Calculations on a freestanding (100)-oriented rutile SnO2 (P42/mnm) film 6 cation layers thick (bare slab subjected to a biaxial strain of +2%) with PBEsol on r2SCAN+rVV10 geometries (remark: not checked against measurements) yield a surface energy per unit area (mean of both faces, relative to the equally strained crystal) of 1.29 J/m², an energy relative to the bulk rutile (P42/mnm) phase without strain of 437.7 meV per cation, an energy of the equally strained crystal that it was cut from relative to the bulk rutile (P42/mnm) phase without strain of 14.4 meV per cation and a magnitude of the vacuum potential step across the slab of 0.00 eV.
With rev-vdW-DF2, we obtain for Al adlayer on the Mo(110) surface (cell cross-section 1.12 nm^2) a Φ(θ = 14.3 nm⁻²) of 4.59 eV and an average Bader charge per adsorbate at a coverage of 14.3 nm⁻² of 0.20 e.
With ωB97M-V//PBE0-D3(BJ), we obtain for the gas-phase reaction Nb(NMe2)5 + SiH4 → NbH(NMe2)4 + SiH3(NMe2) (remark: not checked against measurements) an enthalpy of reaction at 298 K of 14.5 kJ mol⁻¹, a Gibbs free energy of reaction at 298 K and 1 bar of -6 kJ mol⁻¹, a Gibbs free energy of reaction at 500 K and 1 bar of -19 kJ mol⁻¹ and a Gibbs free energy of reaction at 700 K and 1 bar of -31 kJ mol⁻¹.
Calculations on an O atom (bonded to 1 In, 1 Ga and 2 Zn; to 1 In, 1 Ga and 1 Zn without the defect; 2.00 Å from the defect) at an O vacancy (charge +2; the missing O was bonded to 1 In, 1 Ga and 1 Zn; nearest metals In at 1.8 Å, Zn at 2.1 Å, Ga at 2.5 Å, Zn at 2.8 Å and Zn at 3.1 Å) in reduced-density amorphous InGaZnO4 (ρ = 5.24 g cm⁻³) with LAK on r2SCAN geometries (remark: such values missed their lab check; a learned potential made the glass; includes a lasting rearrangement of the glass; the sign means little, as η is near 1) yield a C_Q (e²qQ/h) of ¹⁷O of -3.30 MHz.
With r2SCAN+rVV10, we obtain for a Si atom (in H2ISi; bonded to 2 H and I, and to O of the surface) of the adsorbed product of the step O-H* + SiH2I2 → O-SiH2I* + HI on OH-terminated amorphous SiO2 (4.1 OH nm⁻²) (coverage 0.69 × 10¹⁴ cm⁻²) (remark: one small patch, and a learned potential made the glass; the surface is metastable, as it has a lower form; the product may have lower forms) a min. Si-H bond distance of 1.47 Å, a largest bonded Si–H distance of 1.48 Å, an interatomic distance between bonded Si and I atoms of 2.46 Å, a Si–O bond length to the surface of 1.62 Å and a height along the surface normal, measured from the adsorbate-free slab's topmost heavy atom of 0.4 Å.
Calculations on As_O in monoclinic Ga2O3 (most stable geometry for each charge state) with r2SCAN (remark: not checked against measurements) yield a lowest principal elastic dipole moment at charge +1 and E_F = E_v (positive sign: defect expands the lattice) of 9.7 eV, an elastic dipole tensor, middle principal component, q = +1, E_F at VBM, positive if the defect expands the lattice of 22.2 eV and a highest principal component of the elastic dipole tensor, P_max (charge state +1, Fermi level at the valence band maximum, positive for expansion of the host) of 25.4 eV.
With LAK + Landauer transport, we obtain for the Σ17(334)[1-10] STGB in fcc Ir (remark: the same calculation in r2SCAN missed its lab check) an AR of 0.457 fΩ m², a mean electron reflectivity of 46.3 % and an area-normalized Landauer conductance of 1.013 ×10¹⁵ S/m².
With harmonic transition-state theory on r2SCAN+rVV10//rev-vdW-DF2, we obtain for surface decomposition of MoF3* to MoF2* + F* on the Si termination of Mo3Si(110) (remark: the same calculation in rev-vdW-DF2 missed its lab check on barriers; further bonds break past the saddle) a lg(k_fwd/s⁻¹) at 200 °C of 12.6, a lg(k_fwd/s⁻¹) at 300 °C of 12.8, a lg(k_fwd/s⁻¹) at 400 °C of 12.9 and a lg(k_rev/s⁻¹) at 300 °C, site-normalised, unit coverages of 12.0.
Calculations on the gas-phase abstraction Ru(dmpd)2 + OH → Ru(CH3C(CH2)CHC(CH2)CH2)(dmpd) + H2O (dmpd: 2,4-dimethylpentadienyl) with PW6B95-D3(BJ)//ωB97X-D3(BJ) (remark: the same calculation in ωB97M-V missed its lab check on transition metals' reaction enthalpies) yield a ΔH_rxn at 298 K of -80.2 kJ mol⁻¹.
With r2SCAN+rVV10, we obtain for ZrO2 in the monoclinic P21/c phase with cation-site fractions of 12.5% Y and 6.25% Ce and a compensating O-site vacancy fraction of 3.12% (fully relaxed, single Zr26Y4Ce2O62 SQS) an angle between the a and c axes of the monoclinic cell (β) of 98.6 degrees and a V per cation of 36.28 Å³.
With HSE06, we obtain for substitutional defect P_S in an unsupported 1T-ZrS2 sheet one monolayer thick (remark: a further charge may be stable) a most stable charge state for E_F at midgap of -1 e, a maximum stable defect charge q_max of 2 e and a lower end of the range of stable charges of -1 e.
With HSE06 on r2SCAN+rVV10 geometries, we obtain for a substrate-free HfO2 film 6 cation layers thick, cut parallel to the (001) plane of the tetragonal P42/nmc crystal (orientation given for a 3.6 × 3.6 × 5.2 Å bulk cell, each surface with 1 NH in place of 1 O per 25 Å²) (remark: not checked against measurements; it may have no barrier to the lower form; only metastable) a surface energy per unit area (mean of both faces, relative to the crystal and free NH3 and H2O at 0 K) of 1.93 J/m², an energy measured from bulk monoclinic (P21/c) and reservoirs of free NH3 and H2O at 0 K of 665.9 meV per cation and a ΔE_rxn of the bare slab with NH3, evolving H2O, per O exchanged for NH (negative if exothermic) of 0.959 eV.
Calculations on the reaction RhCl(CO)2* + AlCl3* → AlCl4* + Rh(CO)2* on Al/Rh-terminated RhAl(110) with harmonic transition-state theory on rev-vdW-DF2 (remark: this method missed its lab check on barriers; a lower path, on which other bonds change too, may exist; only an estimate, as no saddle converged) yield a 200 °C forward rate constant per site at unit coverages, log10(k/s⁻¹) of 10.8, a 300 °C forward rate constant per site at unit coverages, log10(k/s⁻¹) of 11.2, a 400 °C forward rate constant per site at unit coverages, log10(k/s⁻¹) of 11.6 and a lg(k_rev/s⁻¹) at 300 °C, site-normalised, unit coverages of 8.4.
With B2GP-PLYP-D3(BJ)//ωB97X-D3(BJ), we obtain for the gas-phase dissociative ionization e⁻ + Co(SiCl3) → Co⁺ + SiCl3 + 2 e⁻ (remark: not checked against measurements) a thermochemical threshold at 0 K of 10.11 eV.
Calculations on the reaction Ta(NMe2)5 → Ta(NMe2)4* + NMe2* (Ta(NMe2)5 = pentakis(dimethylamido)tantalum) at a full inhibitor layer of bis(dimethylamino)dimethylsilane (bound by SiMe2(NMe2)2 → SiC4H12N* + C2H6N*; 1.3 per nm²) on bare W(110) surface (surface cell area 1.48 nm², p = 10 Pa) with transition-state theory on rev-vdW-DF2//r2SCAN+rVV10 (remark: not checked against measurements; a product has no bond to the surface, and might desorb; the inhibitors move aside, over an unknown barrier; with estimated vibrations) yield a log10 of the site-normalised net rate (s⁻¹) at 150 °C, parallel reactions not considered of -36.6, a log10 of the site-normalised net rate (s⁻¹) at 250 °C, parallel reactions not considered of -30.8 and a log10 of the site-normalised net rate (s⁻¹) at 350 °C, parallel reactions not considered of -26.8.
Calculations on the reaction H2* + O* → OH* + H* on Al-terminated RuAl(100) with harmonic transition-state theory on rev-vdW-DF2 (remark: this method missed its lab check on barriers) yield a 200 °C forward rate constant per site at unit coverages, log10(k/s⁻¹) of 7.2, a 300 °C forward rate constant per site at unit coverages, log10(k/s⁻¹) of 7.5, a 400 °C forward rate constant per site at unit coverages, log10(k/s⁻¹) of 7.7 and a lg(k_rev/s⁻¹) at 300 °C, site-normalised, unit coverages of 7.9.